Computed values

Re segregant at the Ti-terminated Ru(0001)/TiN(111) coincidence interface, substituting on the most open Ru site, one solute atom per 1.01 nm², matched at 16:13 surface cells, rotated by 13.9°, TiN strained by 0.3% and 0.3% by DFT (r2SCAN) (remark: not checked against measurements; an idealized interface, with no sites tried inside the TiN) => segregation energy from a substitutional site in bulk Ru (negative if bound) 0.22 eV
Pd located at the Σ7 (0001) twist grain boundary of hcp Ru, substituting on the most compressed Ru site, one solute atom per 1.33 nm² by DFT (r2SCAN) (remark: this method missed its lab check) => segregation energy from a substitutional site in bulk Ru (negative if bound) -0.01 eV
P dopant at the coincidence-matched Ru(0001)–Ti(0001) heterointerface, one solute atom per 1.01 nm², matched at 16:13 surface cells, rotated by 13.9°, Ti strained by 2.2% and 2.2% by RPBE (remark: not checked against measurements; an idealized interface, with no sites tried inside the Ti; a lower structure may exist) => segregation energy from a substitutional site in bulk Ru (negative if bound) (most stable site) -1.54 eV
Sn at the coincidence interface of Ru(0001) with bcc Ta(110), one solute atom per 0.76 nm², matched at 6:5 surface cells, rotated by 19.5°, Ta strained by 0.2% and -1.8% by DFT-PBEsol (remark: not checked against measurements; an idealized interface, with no sites tried inside the Ta) => segregation energy from a substitutional site in bulk Ru (negative if bound) (most stable site) -0.46 eV
S at the Ru(0001)/Ta-terminated WC-type TaN(0001) coincidence interface, substituting for Ru 3.3 Å from the interface plane, one solute atom per 1.01 nm², matched at 16:13 surface cells, rotated by 13.9°, TaN strained by 2.2% and 2.2% by DFT (r2SCAN) (remark: not checked against measurements; an idealized interface, with no sites tried inside the TaN) => segregation energy from a substitutional site in bulk Ru (negative if bound) -0.75 eV
molybdenum at the coincidence-lattice interface between Ru(0001) and the N-terminated (000-1) face of wurtzite-structure AlN, substituting for Ru 1.0 Å from the interface plane, one solute atom per 0.76 nm², matched at 4:3 surface cells, rotated by 30°, AlN strained by 0.5% and 0.5% by DFT (r2SCAN) (remark: not checked against measurements; an idealized interface, with no sites tried inside the AlN) => segregation energy from a substitutional site in bulk Ru (negative if bound) -0.16 eV
niobium at the coincidence-lattice interface between Ru(0001) and the O-terminated (0001) face of α-quartz SiO2, substituting on the most compressed Ru site, one solute atom per 0.82 nm², matched at 13:4 surface cells, rotated by 13.9°, SiO2 strained by -0.9% and -0.9% by DFT (r2SCAN) (remark: not checked against measurements; an idealized interface, with no sites tried inside the SiO2; may depend strongly on the coverage) => segregation energy from a substitutional site in bulk Ru (negative if bound) -1.86 eV
interfacial Ti in the Ru(0001)/β-Si3N4(0001) coincidence-lattice supercell, substituting for Ru 1.1 Å from the interface plane, one solute atom per 1.58 nm², matched at 25:3 surface cells, rotated by 30°, Si3N4 strained by 2.6% and 2.6% by DFT (r2SCAN) (remark: not checked against measurements; an idealized interface, with no sites tried inside the Si3N4) => segregation energy from a substitutional site in bulk Ru (negative if bound) -0.41 eV
S at the Ru(0001)/Si-terminated 3C-SiC(111) coincidence interface, one solute atom per 0.76 nm², matched at 4:3 surface cells, rotated by 30°, SiC strained by 1.4% and 1.4% by DFT (r2SCAN) (remark: not checked against measurements; an idealized interface, with no sites tried inside the SiC) => segregation energy from a substitutional site in bulk Ru (negative if bound) (most stable site) -1.30 eV